Calculated properties

Task: estimate the r2SCAN result for Ba3Ag3Au2 intermetallic [P-62m, #189].
Answer: shear modulus 15 GPa and Young's modulus 39 GPa

Q: What does r2SCAN+D4 give for the niobium selenide NbSe5 [Cmcm, #63]?
A: The magnetic moment is 0.00 μB/atom.

Task: estimate the r2SCAN result for Rb3Au7 intermetallic [Cmmm, #65].
Answer: density 9.86 g/cm³, energy above competing phases -24 meV/atom, cohesive energy 2.93 eV/atom and states at Fermi level 0.21 per eV per atom

Q: What does r2SCAN give for CuAu-I Ga0.5Al0.5As?
A: The bulk modulus is 74 GPa.